GGA-PBEsol gives SnAl₂GeO₆ [R3] a calculated electronic band gap of 1.38 eV.

GGA-PBEsol gives neutral H at an interstitial site in Si₃Ge₂Sn [P3m1] (+1% biaxial epitaxial strain on (0001) (ordered-phase indexing), 24-atom simulation cell) a largest displacement magnitude among host-lattice atoms of 0.448 Å.

PET-OMAD-S (machine-learned potential) predicts that neutral H at an interstitial site in CsCl-type RuAl (Al-rich limit, 32-atom supercell) has a ΔEf of 0.18 eV.

PBE+D3(BJ) gives cubic ZnS a calculated largest eigenvalue gap in the neighborhood of the Fermi level of 2.112 eV and a calculated E_LUMO − E_HOMO of 2.112 eV. When ZnS (F-43m) is measured, the band gap is 3.68 eV (zincblende, 300 K).

r2SCAN+D3(BJ) gives a two-dimensional structure of WMoS₂Se₂ [Pm] (2 layers thick) (remark: doubtful) an electron affinity χ of 5.05 eV.

GGA-PBE gives NiW [P4/mmm] an average DOS within approximately ±0.2 eV of the Fermi level of 0.908 states/eV per atom.

GGA-PBE gives Cd₆S₃SeTe₂ [P3m1] an a of 4.387 Å and a cell length c of 21.55 Å.

GGA-PBE predicts that ScAlO₃ [R3c] (remark: without LO-TO splitting) has a highest Γ-point phonon frequency of 678 cm-1.

GGA-PBE predicts that the (111) surface plane of HfRh₃ [Pm-3m] (film 6.8 angstroms in thickness) has an average DOS within approximately ±0.2 eV of the Fermi level of 1.172 states/eV per atom.

revPBE predicts that the (11-20) surface plane of Ni₂Ge [P6₃/mmc] (film 4.0 angstroms in thickness) has a surface energy γ of 1.43 J m-2.

GGA-PBE predicts that RbKPtCl₆ [F-43m] has a K0 of 12 GPa.

LDA predicts that a two-dimensional structure of TiSn₄S₁₀ [C2/m] (number of layers: 1) has an electron affinity χ of 6.09 eV.

SCAN predicts that PbSnSTe [R3m] has a calculated electronic band gap of 0.21 eV.

GGA-PBE predicts that Y₂ScAlO₆ [R-3] has a K0 of 143 GPa.

GGA-PBE predicts that Na₂BiSbO₄ [C2] has an atomic volume of 16.1 Å³ per atom.

r²SCAN predicts that LuAl3O6 [R3] has an a of 4.994 Å and a cell length c of 13.21 Å.

PET-OMat-S (machine-learned potential) gives the (11-20) surface plane of Ga₃Al₂NP₄ [R3m] (film 5.6 angstroms in thickness) a surface energy γ of 0.73 J m-2.

GGA-PBE predicts that a neutral P vacancy (site 3 of 3) in In3GaAl2P6 [P-4m2] (24-atom cell, from the pure elements) has a ΔEf of 2.61 eV.

HSE gives ordered In₀.₆Al₀.₄As [R3m] a calculated largest eigenvalue gap in the neighborhood of the Fermi level of 1.026 eV and a calculated E_LUMO − E_HOMO of 1.026 eV.

GGA-PBEsol gives the (10-11) surface plane of Ta₂NbC₃ [P-62m] (film 7.5 angstroms in thickness) an average nearest-neighbor distance of 2.059 Å, a height difference between the highest and lowest nuclei in the film of 6.764 Å and a shortest nearest-neighbor distance of 1.982 Å.

revPBE+D3(BJ) gives the neutral Zn vacancy in ordered Cd₀.₅Zn₀.₅O [P-4m2] (32-atom cell, chemical potentials of the pure elements) (remark: doubtful: it includes the strain energy of another functional's geometry) a ΔEf of 5.64 eV.

SevenNet-0 (machine-learned potential) gives the (110) surface plane of TaSi₂ [I4/mmm] (film 9.3 angstroms in thickness) a surface energy γ of 1.22 J m-2.

GGA-PBEsol gives a (100) film of RuCo2 (about 9 Å thick ({10-12} on the underlying hexagonal axes), with Rh for the outermost Co) a spin polarization P close to the Fermi level of -12.11 % and a largest local spin magnetic moment μ_spin of 1.463 μ_B.

SCAN gives the (10-10) surface plane of Cd₆Te₅Se [P31m] (film 20.8 angstroms in thickness) a calculated electronic band gap of 1.24 eV.